Computed values

With r²SCAN, we obtain for the neutral Mg vacancy in tetragonal LaMgSb₂ (P4/nmm) (32-atom cell) a mean outward shift of the defect site's first shell of neighbours of -0.079 Å and a largest shift of a host atom of 0.200 Å.
With r²SCAN, we obtain for the neutral Sb vacancy in monoclinic AuSrSbSe₃ (P2₁/m) (24-atom cell) a mean outward shift of the defect site's first shell of neighbours of 0.023 Å and a largest shift of a host atom of 0.285 Å.
With r²SCAN, we obtain for a neutral Al vacancy in TiAl (I41/amd) (36-atom cell) a mean outward shift of the defect site's first shell of neighbours of -0.004 Å and a largest shift of a host atom of 0.058 Å.
With r²SCAN, we obtain for the neutral As vacancy (site 3 of 3) in monoclinic AlGa₇N₅As₃ (Cm) (32-atom cell) a mean outward shift of the defect site's first shell of neighbours of -0.441 Å and a largest shift of a host atom of 1.479 Å.
With HSE06, we obtain for a neutral Ca-on-Mg antisite in BaCaMgTe3 (Cmcm) (36-atom cell) a mean outward shift of the defect site's first shell of neighbours of 0.163 Å and a largest shift of a host atom of 0.188 Å.
With r²SCAN, we obtain for neutral antisite Ir on the Ga sublattice in tetragonal GaZn₂Ir₂ (P4/mbm) (30-atom cell) a mean outward shift of the defect site's first shell of neighbours of 0.063 Å and a largest shift of a host atom of 0.503 Å.
With PBEsol, we obtain for neutral antisite La on the Pt sublattice (site 1 of 3) in tetragonal SnPt₄La₂Si₃ (P-4m2) (30-atom cell) a mean outward shift of the defect site's first shell of neighbours of 0.343 Å and a largest shift of a host atom of 0.349 Å.
Calculations on the neutral Cl vacancy in tetragonal actinium oxychloride (AcOCl) (P4/nmm) (24-atom cell) with r²SCAN yield a mean outward shift of the defect site's first shell of neighbours of -0.013 Å and a largest shift of a host atom of 0.038 Å.
With r²SCAN, we obtain for the neutral Al vacancy in rhombohedral Al₂SrAs₂ (R-3m) (35-atom cell) a mean outward shift of the defect site's first shell of neighbours of 0.094 Å and a largest shift of a host atom of 0.306 Å.
Calculations on neutral antisite Au on the Ca sublattice in tetragonal GaAuCa₂ (P4/mmm) (32-atom cell) with r²SCAN yield a mean outward shift of the defect site's first shell of neighbours of -0.099 Å and a largest shift of a host atom of 0.584 Å.
With r²SCAN, we obtain for neutral antisite La on the Sb sublattice in monoclinic GaLa₄Sb (C2/c) (24-atom cell) a mean outward shift of the defect site's first shell of neighbours of 0.063 Å and a largest shift of a host atom of 0.165 Å.
Calculations on the neutral Ga vacancy (next to 3 N and 1 P) in monoclinic AlGa₅N₃P₃ (Cm) (36-atom cell) with r²SCAN yield a mean outward shift of the defect site's first shell of neighbours of 0.128 Å and a largest shift of a host atom of 0.396 Å.
Calculations on neutral antisite I on the Ru sublattice in trigonal ruthenium(III) iodide (RuI₃) (P-31m) (24-atom cell) with r2SCAN+D3(BJ) yield a mean outward shift of the defect site's first shell of neighbours of 0.384 Å and a largest shift of a host atom of 0.639 Å.
With r2SCAN+D3(BJ), we obtain for neutral antisite Se on the S sublattice in orthorhombic MoNbSSe₃ (Pmm2) (24-atom cell) a mean outward shift of the defect site's first shell of neighbours of 0.054 Å and a largest shift of a host atom of 0.059 Å.
Calculations on a neutral Ag vacancy (site 3 of 3) in La4PdAg3 (Pmm2) (32-atom cell) with r²SCAN yield a mean outward shift of the defect site's first shell of neighbours of -0.024 Å and a largest shift of a host atom of 0.095 Å.
Calculations on a neutral In vacancy (site 4 of 4) in In4Ga2AlP7 (R3m) (42-atom cell) with r²SCAN yield a mean outward shift of the defect site's first shell of neighbours of -0.187 Å and a largest shift of a host atom of 0.282 Å.
Calculations on neutral antisite Nb on the W sublattice (next to 2 Nb and 6 W) in monoclinic Mo₂W₅Nb (C2/m) (24-atom cell) with r²SCAN yield a mean outward shift of the defect site's first shell of neighbours of 0.016 Å and a largest shift of a host atom of 0.020 Å.
Calculations on the neutral Cd vacancy in cubic CdCu₄Yb (F-43m) (24-atom cell) with r²SCAN yield a mean outward shift of the defect site's first shell of neighbours of 0.004 Å and a largest shift of a host atom of 0.136 Å.
Calculations on the neutral Pt vacancy (site 1 of 2) in tetragonal CuPt₄Nb₅ (P4/mmm) (40-atom cell) with r²SCAN yield a mean outward shift of the defect site's first shell of neighbours of -0.018 Å and a largest shift of a host atom of 0.044 Å.
With r²SCAN, we obtain for the neutral Mg vacancy (site 1 of 3) in rhombohedral Zn₃CdMg₃O₇ (R3m) (42-atom cell) a mean outward shift of the defect site's first shell of neighbours of 0.315 Å and a largest shift of a host atom of 0.360 Å.
With PBEsol, we obtain for the neutral Ga vacancy (site 3 of 4) in triclinic AlGa₂PSb₂ (P1) (36-atom cell) a mean outward shift of the defect site's first shell of neighbours of -0.227 Å and a largest shift of a host atom of 0.490 Å.
With r²SCAN, we obtain for the neutral In vacancy (site 1 of 7) in rhombohedral In₇PAs₄Sb₂ (R3m) (42-atom cell) a mean outward shift of the defect site's first shell of neighbours of -0.199 Å and a largest shift of a host atom of 0.390 Å.
With r2SCAN+D3(BJ), we obtain for neutral antisite Te on the Bi sublattice in monoclinic Bi₂Sb₂Se₃Te₃ (C2/m) (30-atom cell) a mean outward shift of the defect site's first shell of neighbours of -0.012 Å and a largest shift of a host atom of 0.279 Å.
Calculations on the neutral Ni vacancy (site 3 of 3) in tetragonal trinickel silicide (Ni₃Si) (I4/mmm) (32-atom cell) with r²SCAN yield a mean outward shift of the defect site's first shell of neighbours of -0.036 Å and a largest shift of a host atom of 0.125 Å.